Computed values

Al3BAs4 in R3m, #160, (11-20)-oriented surface, 5.8 Å thick
functional: LDA
mean NN distance: 2.251 Å
film thickness (nucleus to nucleus): 4.570 Å
min. internuclear distance: 1.758 Å

BSbO4 in I41/amd, #141, (110)-oriented surface, 4.4 Å thick
functional: HSE06@PBE
calculated band-gap energy: 3.24 eV

YTaSe6 in Pm
functional: PBE
DOS within ~0.4 eV of E_F: 0.274 states/eV per atom

CNH6F in R3m, #160, nanosheet, 2L
functional: PBEsol+D3(BJ)
remark: doubtful
ionization potential: 7.79 eV

Ge2SbGaTe5 in P3m1, As substituting for Te (next to 3 Ga), 20% As
functional: r2SCAN+rVV10
remark: doubtful: it relaxed to a cell whose proportions differ from the given one's by over 8%
DOS within ~0.4 eV of E_F: 0.334 states/eV per atom

Si, (001)-oriented surface, H-passivated thin film, t = 4.1 Å
functional: MACE-MPA-0 (machine-learned potential)
E_surf with the bulk solid and H2 molecules as reference states: 0.442 J/m2

Mo2SSe2Te in P3m1, #156, As dopant on a Se site (As_{Se}) (site 1 of 2), As doping level: 25%
functional: r2SCAN+rVV10
calculated E_gap (HOMO-LUMO): 0.000 eV

LuPdIn in P31m, #157, neutral missing Pd atom (v_{Pd}) (next to 6 In and 3 Lu), 27-atom supercell
functional: r2SCAN+SOC
DOS within ~0.4 eV of E_F: 0.530 states/eV per atom